The (0001) face of Ni₄₅Ag₁₄Ge₁₆ (P3̄, trigonal) (slab: large) was studied in r²SCAN, where its adsorption energy E_ads of C at the r2SCAN level equals 4.84 eV, its r²SCAN adsorption energy of CH₃ equals 1.04 eV and its difference in adsorption energy (C minus CH₃) at the r2SCAN level equals 3.80 eV.
Within r²SCAN, the (112) face of Pd₄Cd₃Al (P4/mmm, tetragonal) (slab: large) is found to have an adsorption energy E_ads of C at the r2SCAN level of 3.92 eV, a r²SCAN adsorption energy of CH₃ of 0.83 eV and a difference in adsorption energy (C minus CH₃) at the r2SCAN level of 3.09 eV.
Within r²SCAN, the (101̄1) face of Pd₄In₃Ga (P3₁, trigonal) (slab: large) is found to have an adsorption energy E_ads of C at the r2SCAN level of 3.90 eV, a r²SCAN adsorption energy of CH₃ of 0.77 eV and a difference in adsorption energy (C minus CH₃) at the r2SCAN level of 3.13 eV.
The (100) face of Ca₂CuAu₂ (C2/c, monoclinic) (slab: large) was studied in r²SCAN, where its adsorption energy E_ads of C at the r2SCAN level equals 3.39 eV, its r²SCAN adsorption energy of CO equals -1.12 eV and its difference in adsorption energy (C minus CO) at the r2SCAN level equals 4.52 eV.
The (001) face of CoZnGe (P4/nmm, tetragonal) (slab: large) was studied in r²SCAN, where its adsorption energy E_ads of C at the r2SCAN level equals 3.66 eV, its r²SCAN adsorption energy of CH₃ equals 0.46 eV and its difference in adsorption energy (C minus CH₃) at the r2SCAN level equals 3.20 eV.
YPt₂B (P6₂22, hexagonal) (slab: large) was studied in r²SCAN (remark: +1.96 eV and +2.33 eV on other faces), where its adsorption energy E_ads of C at the r2SCAN level equals 1.86 eV.
The (11-1) surface of Co8Ga7Ge5 (P1) was studied in r²SCAN, where its adsorption energy E_ads of C at the r2SCAN level equals 2.31 eV, its r²SCAN adsorption energy of CH₃ equals 0.29 eV and its difference in adsorption energy (C minus CH₃) at the r2SCAN level equals 2.02 eV.
Within r²SCAN, the (0001) face of Co₁₅Pt₅Cu₃Ge (P3̄m1, trigonal) (slab: large) is found to have an adsorption energy E_ads of C at the r2SCAN level of 4.45 eV, a r²SCAN adsorption energy of CH₃ of 0.81 eV and a difference in adsorption energy (C minus CH₃) at the r2SCAN level of 3.63 eV.
Within r²SCAN, the (0001) face of Pr₄Ni₂₅ (R3̄m, rhombohedral) is found to have an adsorption energy E_ads of C at the r2SCAN level of 1.99 eV, an adsorption energy E_ads of O at the r2SCAN level of -0.14 eV and a r²SCAN adsorption energy difference ΔE_C* − ΔE_O* of 2.13 eV.
The (100) face of rocksalt HfC (Fm3̄m, cubic) was studied in r²SCAN, where its adsorption energy E_ads of C at the r2SCAN level equals 2.61 eV.